Simulation summary

amorphous GaZnO_x (Ga/Zn = 2/1), O atom (bonded to 2 Ga and 1 Zn; 2.63 Å from the defect) at an O vacancy (charge +2; the missing O was bonded to 2 Ga and 1 Zn; nearest metals Ga at 1.9 Å, Ga at 2.1 Å, Zn at 2.5 Å, Ga at 3.4 Å and Ga at 3.5 Å) by r2SCAN meta-GGA (remark: such values missed their lab check; a learned potential made the glass) → C_Q (e²qQ/h) of ¹⁷O 5.01 MHz, electric field gradient asymmetry parameter 0.86
amorphous GaZnO_x (Ga/Zn = 1/2), O atom (bonded to 4 Zn; 2.71 Å from the defect) at an O vacancy (charge 0; the missing O was bonded to 4 Zn; nearest metals Zn at 1.4 Å, Zn at 1.4 Å, Zn at 1.7 Å, Zn at 3.1 Å and Zn at 3.4 Å) by r2SCAN meta-GGA (remark: such values missed their lab check; a learned potential made the glass) → C_Q (e²qQ/h) of ¹⁷O -2.01 MHz, electric field gradient asymmetry parameter 0.50